Simulation summary

formula; system; functional; remark; result
an isolated pair of neutral Na and Sb atoms; lowest electronic state found, relative to the separate atoms; scalar-relativistic LDA; not checked against measurements; "interaction energy (1.8 Å apart) 4.189 eV; interaction energy (2 Å apart) 1.556 eV; interaction energy (2.2 Å apart) -0.149 eV; interaction energy (2.4 Å apart) -1.055 eV; interaction energy (2.6 Å apart) -1.481 eV"
Br + Hg system (two neutral atoms in free space); ΔE = E_pair − ΣE_atom, lowest electronic state identified; scalar-relativistic r2SCAN; not checked against measurements; interaction energy (2.4 Å apart) -0.975 eV
Ir + Pt system (two neutral atoms in free space); ΔE = E_pair − ΣE_atom, lowest electronic state identified; scalar-relativistic PBE0; "not checked against measurements; lacks spin-orbit coupling, which matters here"; "interaction energy (1.8 Å apart) 2.567 eV; interaction energy (2 Å apart) -1.810 eV; interaction energy (2.2 Å apart) -3.004 eV"
B + Ag system (two neutral atoms in free space); ΔE = E_pair − ΣE_atom, lowest electronic state identified; scalar-relativistic r2SCAN; not checked against measurements; "interaction energy (0.9 Å apart) 57.34 eV; interaction energy (1 Å apart) 34.07 eV; interaction energy (1.1 Å apart) 20.37 eV; interaction energy (1.2 Å apart) 11.99 eV; interaction energy (1.3 Å apart) 6.705 eV; interaction energy (1.4 Å apart) 3.300 eV"
B + Xe system (two neutral atoms in free space); ΔE = E_pair − ΣE_atom, lowest electronic state identified; scalar-relativistic PBE0; not checked against measurements; "interaction energy (0.45 Å apart) 812.6 eV; interaction energy (0.5 Å apart) 615.3 eV; interaction energy (0.6 Å apart) 362.1 eV; interaction energy (0.7 Å apart) 223.5 eV; interaction energy (0.8 Å apart) 145.2 eV; interaction energy (0.9 Å apart) 98.12 eV"
Ca + Re system (two neutral atoms in free space); ΔE = E_pair − ΣE_atom, lowest electronic state identified; scalar-relativistic r2SCAN; "not checked against measurements; lacks spin-orbit coupling, which matters here"; "interaction energy (1 Å apart) 138.4 eV; interaction energy (1.1 Å apart) 86.94 eV; interaction energy (1.2 Å apart) 55.25 eV; interaction energy (1.3 Å apart) 34.73 eV; interaction energy (1.4 Å apart) 21.37 eV; interaction energy (1.5 Å apart) 12.92 eV"
P + Sb system (two neutral atoms in free space); ΔE = E_pair − ΣE_atom, lowest electronic state identified; scalar-relativistic Hartree-Fock; not checked against measurements; "interaction energy (0.7 Å apart) 515.8 eV; interaction energy (0.8 Å apart) 314.1 eV; interaction energy (0.9 Å apart) 197.6 eV; interaction energy (1 Å apart) 129.2 eV; interaction energy (1.1 Å apart) 86.99 eV; interaction energy (1.2 Å apart) 59.38 eV"
P + Ti system (two neutral atoms in free space); ΔE = E_pair − ΣE_atom, lowest electronic state identified; scalar-relativistic MP2; not checked against measurements; "interaction energy (0.45 Å apart) 981.0 eV; interaction energy (0.5 Å apart) 733.6 eV; interaction energy (0.6 Å apart) 441.6 eV; interaction energy (0.7 Å apart) 284.4 eV; interaction energy (0.8 Å apart) 182.7 eV; interaction energy (0.9 Å apart) 113.2 eV"
Pt + Bi system (two neutral atoms in free space); ΔE = E_pair − ΣE_atom, lowest electronic state identified; scalar-relativistic PBE0; not checked against measurements; "interaction energy (1 Å apart) 397.7 eV; interaction energy (1.1 Å apart) 254.8 eV"
P + Zn system (two neutral atoms in free space); ΔE = E_pair − ΣE_atom, lowest electronic state identified; scalar-relativistic MP2; not checked against measurements; "interaction energy (0.5 Å apart) 877.6 eV; interaction energy (0.6 Å apart) 505.4 eV; interaction energy (0.7 Å apart) 284.0 eV; interaction energy (0.8 Å apart) 164.2 eV; interaction energy (0.9 Å apart) 99.59 eV; interaction energy (1 Å apart) 63.26 eV"
As + Te system (two neutral atoms in free space); ΔE = E_pair − ΣE_atom, lowest electronic state identified; scalar-relativistic ωB97M-V; not checked against measurements; "interaction energy (0.8 Å apart) 512.1 eV; interaction energy (0.9 Å apart) 313.5 eV; interaction energy (1 Å apart) 196.4 eV; interaction energy (1.1 Å apart) 126.6 eV; interaction energy (1.2 Å apart) 83.20 eV; interaction energy (1.3 Å apart) 55.00 eV"
an isolated pair of neutral V and Zn atoms; lowest electronic state found, relative to the separate atoms; scalar-relativistic ωB97M-V; not checked against measurements; "interaction energy (0.6 Å apart) 615.1 eV; interaction energy (0.7 Å apart) 352.3 eV; interaction energy (0.8 Å apart) 215.3 eV; interaction energy (0.9 Å apart) 136.1 eV; interaction energy (1 Å apart) 87.21 eV; interaction energy (1.1 Å apart) 56.29 eV"
Cu + Sn system (two neutral atoms in free space); ΔE = E_pair − ΣE_atom, lowest electronic state identified; scalar-relativistic LDA; not checked against measurements; interaction energy (2.2 Å apart) -2.771 eV
Mn + Rb system (two neutral atoms in free space); ΔE = E_pair − ΣE_atom, lowest electronic state identified; scalar-relativistic ωB97M-V; not checked against measurements; "interaction energy (3.25 Å apart) 0.127 eV; interaction energy (3.5 Å apart) -0.024 eV"
an isolated pair of neutral Be and K atoms; lowest electronic state found, relative to the separate atoms; scalar-relativistic Hartree-Fock; not checked against measurements; "interaction energy (1.3 Å apart) 11.42 eV; interaction energy (1.4 Å apart) 8.600 eV; interaction energy (1.5 Å apart) 6.727 eV; interaction energy (1.6 Å apart) 5.439 eV; interaction energy (1.8 Å apart) 3.823 eV; interaction energy (2 Å apart) 2.813 eV"
K + W system (two neutral atoms in free space); ΔE = E_pair − ΣE_atom, lowest electronic state identified; scalar-relativistic ωB97M-V; "not checked against measurements; lacks spin-orbit coupling, which matters here"; "interaction energy (1 Å apart) 144.9 eV; interaction energy (1.1 Å apart) 94.26 eV; interaction energy (1.2 Å apart) 62.46 eV; interaction energy (1.3 Å apart) 41.90 eV; interaction energy (1.4 Å apart) 28.28 eV; interaction energy (1.5 Å apart) 18.96 eV"
an isolated pair of neutral Ni and Sr atoms; lowest electronic state found, relative to the separate atoms; scalar-relativistic CCSD(T); not checked against measurements; "interaction energy (1.4 Å apart) 13.95 eV; interaction energy (1.5 Å apart) 7.892 eV; interaction energy (1.6 Å apart) 4.189 eV; interaction energy (1.8 Å apart) 0.645 eV; interaction energy (2 Å apart) -0.534 eV"
Ga + Ru system (two neutral atoms in free space); ΔE = E_pair − ΣE_atom, lowest electronic state identified; scalar-relativistic ωB97M-V; not checked against measurements; "interaction energy (0.3 Å apart) 8594.4 eV; interaction energy (0.35 Å apart) 5767.5 eV; interaction energy (0.4 Å apart) 3994.2 eV; interaction energy (0.45 Å apart) 2875.6 eV; interaction energy (0.5 Å apart) 2098.9 eV; interaction energy (0.6 Å apart) 1095.4 eV"
C + Y system (two neutral atoms in free space); ΔE = E_pair − ΣE_atom, lowest electronic state identified; scalar-relativistic LDA; not checked against measurements; "interaction energy (0.125 Å apart) 10883.7 eV; interaction energy (0.15 Å apart) 7848.6 eV; interaction energy (0.2 Å apart) 4562.7 eV; interaction energy (0.25 Å apart) 2956.1 eV; interaction energy (0.3 Å apart) 1992.2 eV; interaction energy (0.35 Å apart) 1367.7 eV"
Ne + Y system (two neutral atoms in free space); ΔE = E_pair − ΣE_atom, lowest electronic state identified; scalar-relativistic Hartree-Fock; not checked against measurements; "interaction energy (3 Å apart) 0.209 eV; interaction energy (3.25 Å apart) 0.139 eV"
V + Re system (two neutral atoms in free space); ΔE = E_pair − ΣE_atom, lowest electronic state identified; scalar-relativistic LDA; not checked against measurements; "interaction energy (0.3 Å apart) 9582.0 eV; interaction energy (0.35 Å apart) 6386.7 eV; interaction energy (0.4 Å apart) 4348.4 eV; interaction energy (0.45 Å apart) 3031.0 eV; interaction energy (0.5 Å apart) 2169.5 eV; interaction energy (0.6 Å apart) 1177.9 eV"
O + Re system (two neutral atoms in free space); ΔE = E_pair − ΣE_atom, lowest electronic state identified; scalar-relativistic LDA; "not checked against measurements; lacks spin-orbit coupling, which matters here"; "interaction energy (1.4 Å apart) -4.957 eV; interaction energy (1.5 Å apart) -6.875 eV"
S + Ir system (two neutral atoms in free space); ΔE = E_pair − ΣE_atom, lowest electronic state identified; scalar-relativistic PBE0; not checked against measurements; "interaction energy (0.7 Å apart) 556.3 eV; interaction energy (0.8 Å apart) 337.1 eV; interaction energy (0.9 Å apart) 204.8 eV"
an isolated pair of neutral Te and Ta atoms; lowest electronic state found, relative to the separate atoms; scalar-relativistic ωB97M-V; "not checked against measurements; lacks spin-orbit coupling, which matters here"; "interaction energy (1.1 Å apart) 192.6 eV; interaction energy (1.2 Å apart) 127.7 eV; interaction energy (1.3 Å apart) 84.82 eV; interaction energy (1.4 Å apart) 56.92 eV; interaction energy (1.5 Å apart) 37.32 eV; interaction energy (1.6 Å apart) 23.99 eV"